{"compound": "Mn2AlC", "space_group": "R-3m, no. 166", "system": "double counting: fixed, bands: r2scan, kelvin: 600", "method": "r2SCAN+DMFT at 600 K with a fixed double counting, paramagnetic", "PM-state E_gap (DMFT) [eV]": 0.0, "largest long-lived local moment along one axis in paramagnetic DMFT [Bohr magnetons]": 0.50, "largest instantaneous local magnetic moment along one axis from DMFT [Bohr magnetons]": 1.99}
{"compound": "WAsO4", "space_group": "P-1, no. 2", "method": "r2SCAN+rVV10", "mass density [g/cc]": 5.98, "energy relative to the most stable decomposition products [meV atom⁻¹]": 42, "cohesive energy of the solid [eV atom⁻¹]": 5.68, "density of states at the Fermi energy [per eV per atom]": 0.06}
{"compound": "NiAl3Ge3", "space_group": "P-3m1, no. 164", "method": "GGA-PBEsol", "volume [Å³/atom]": 18.5}
{"compound": "SrRu2S5", "space_group": "Pmn21, no. 31", "method": "r²SCAN", "calculated energy gap [eV]": 0.99}
{"compound": "AgIn6Ti16Se32", "space_group": "R3m, no. 160", "method": "r²SCAN", "volume [Å³/atom]": 23.8}
{"compound": "Ti5W3In2", "space_group": "P63/mmc, no. 194", "method": "r²SCAN", "enthalpy of formation [eV atom⁻¹]": 0.02}
{"compound": "GeMoSe5", "space_group": "R3m, no. 160", "method": "r2SCAN+rVV10", "enthalpy of formation [eV atom⁻¹]": -0.12}
{"compound": "Mg5Nb2O10", "space_group": "P-1, no. 2", "system": "spin-restricted", "method": "r²SCAN", "K0 [GPa]": 109}
{"compound": "ScMoO4", "space_group": "Pbcn, no. 60", "method": "r2SCAN+U", "volume [Å³/atom]": 11.5}
{"compound": "Hg3Cd4Te6I2", "space_group": "Cm, no. 8", "method": "G0W0 with spin-orbit coupling", "calculated energy gap [eV]": 1.43}
{"compound": "CrZn3P4", "space_group": "Pc, no. 7", "method": "r2SCAN+rVV10", "volume [Å³/atom]": 16.9}
{"compound": "Fe2Ga2Te5", "space_group": "C2", "method": "r2SCAN+rVV10", "mass density [g/cc]": 5.78, "energy relative to the most stable decomposition products [meV atom⁻¹]": 26, "cohesive energy of the solid [eV atom⁻¹]": 3.39}
{"compound": "BaGeIrO6", "space_group": "P-31c, no. 163", "method": "r²SCAN", "stabilisation energy of spiral magnetic order with respect to the lowest-energy collinear order [meV per magnetic atom]": 3.7, "twist rate of the spin spiral [° per nm]": 470, "modulation period of the spiral spin structure [Å]": 8, "canting angle from collinear alignment of the spin spiral's closest spins that rotate relative to each other [°]": 60}
{"compound": "FePdAs", "space_group": "I-4m2, no. 119", "method": "r²SCAN", "volume [Å³/atom]": 16.2}
{"compound": "BiGeS4", "space_group": "P-1", "method": "r²SCAN", "volume [Å³/atom]": 29.8}
{"compound": "Th2COTe", "space_group": "P3m1, no. 156", "method": "HSE", "calculated lowest direct bandgap [eV]": 2.05}